amorphous InGaZnO4 with a low mass density of 5.53 g cm⁻³, O atom (neighbours Ga at 1.88 Å (which has 4 O), Zn at 1.96 Å (4 O), In at 2.40 Å (6 O), In at 2.41 Å (6 O)), pristine, quenched model 3, 1 eV broadening, energies calibrated against the measured ZnO peak; LAK with a full core hole on r2SCAN geometries (remark: such values missed their lab check; a learned potential made the glass); onset of the O K-edge absorption (where the cross-section reaches 0.25 Mb) 531.75 eV; centroid of the O K-edge absorption (over 528 to 548 eV) 538.28 eV; peak energy of the O K-edge absorption (1st of 2 peaks) 533.3 eV; peak energy of the O K-edge absorption (2nd of 2 peaks) 537.0 eV